Calculated properties

| crystal | space group | system | method | remark | substitution energy [eV] |
|---|---|---|---|---|---|
| triclinic ordered Sn$_{0.25}$Ge$_{0.5625}$Si$_{0.1875}$ | P1, triclinic | P atom occupying a Ge lattice site (site 7 of 9), 1 in 18 | HSE06 hybrid DFT | doubtful | 0.43 |
| tetragonal CrLi$_{2}$NaO$_{4}$ | I$\bar{4}$2m, tetragonal | Sr atom occupying a Na lattice site, 1 in 4 | DFT (PBEsol) | - | -1.97 |
| α-Mg$_{3}$N$_{2}$ | - | Na atom occupying a Mg lattice site, 1 in 24 | DFT (PBEsol) | - | 3.22 |
| triclinic H$_{4}$CdCN$_{2}$OCl$_{2}$ | P$\bar{1}$, triclinic | Se atom occupying a Cl lattice site (2-fold site), 1 in 8 | N12 | doubtful: it includes the strain energy of another functional's geometry | 2.70 |
| Sc6PTe3Se2 | C2/m | Mo substituting for Sc (site 2 of 2), 1 in 18 | PET-OMat-S (machine-learned potential) | - | 3.24 |
| orthorhombic Cu$_{3}$Mg$_{2}$Pd$_{3}$ | Pmmm, orthorhombic | Zn atom occupying a Cu lattice site (next to 4 Cu, 4 Mg and 4 Pd), 1 in 12 | r2SCAN meta-GGA | - | -0.33 |
| orthorhombic PRbS$_{3}$ | Immm, orthorhombic | Sb atom occupying a P lattice site, 1 in 8 | DFT-LDA | doubtful: it includes the strain energy of another functional's geometry | 1.43 |
| WTiO4 | Pmc21 | N substituting for O (next to 2 W), 1 in 16 | MS-PBEl | doubtful: it includes the strain energy of another functional's geometry | 1.48 |
| monoclinic Al$_{5}$As$_{5}$InSb | Pm, monoclinic | Se atom occupying an As lattice site (site 2 of 5), 1 in 20 | r2SCAN meta-GGA | - | 0.58 |
| orthorhombic Co$_{3}$RuSi$_{8}$ | Fmmm, orthorhombic | Au atom occupying a Co lattice site (site 2 of 2), 1 in 6 | r2SCAN meta-GGA | - | 1.36 |
| TaMo3S6Se2 | P-6m2 | As substituting for S (site 3 of 3), 1 in 18 | DFT-LDA | doubtful: it includes the strain energy of another functional's geometry | 1.91 |
| orthorhombic PRhZr | Pnma, orthorhombic | Au atom occupying a Rh lattice site, 1 in 8 | MACE-MPA-0 (machine-learned potential) | - | 1.96 |